First-principles data

a-InGaZnO4 obtained at a quenching rate of 270 K ps⁻¹, O atom (neighbours Ga at 1.86 Å (which has 4 O), Ga at 1.88 Å (5 O), In at 2.22 Å (6 O)), no defects, quench #7, broadening = 1 eV, energy calibrated to expt. ZnO peak
functional: r2SCAN with half a core hole
remark: such values missed their lab check; a learned potential made the glass
oxygen K-edge photoabsorption onset (defined by σ reaching 0.25 Mb): 532.57 eV
intensity-weighted mean energy of the O K-edge absorption (528–548 eV): 538.85 eV
oxygen K-edge absorption peak energy (1st of 3 peaks): 534.9 eV
energy of the 2nd of 3 maxima in the oxygen K-edge X-ray absorption spectrum: 540.4 eV
energy of the 3rd of 3 peaks in the O K-edge XAS spectrum: 545.8 eV

a-Ga-Zn-O (cation ratio Ga:Zn = 5:1), O atom (neighbours Ga at 1.87 Å (which has 4 O), Ga at 1.91 Å (4 O), Ga at 1.93 Å (4 O); 1.81 Å from the defect) at an O vacancy (charge +2; the missing O was bonded to 2 Ga and 2 Zn; nearest metals Ga at 2.2 Å, Ga at 2.4 Å, Zn at 2.5 Å, Zn at 2.7 Å and Ga at 3.0 Å), broadened by 1 eV, energy scale aligned to the experimental peak of ZnO
functional: LAK with a full core hole on r2SCAN geometries
remark: such values missed their lab check; a learned potential made the glass; includes a lasting rearrangement of the glass
oxygen K-edge photoabsorption onset (defined by σ reaching 0.25 Mb): 533.20 eV
intensity-weighted mean energy of the O K-edge absorption (528–548 eV): 538.42 eV
oxygen K-edge absorption peak energy (1st of 2 peaks): 534.3 eV
energy of the 2nd of 2 maxima in the oxygen K-edge X-ray absorption spectrum: 537.8 eV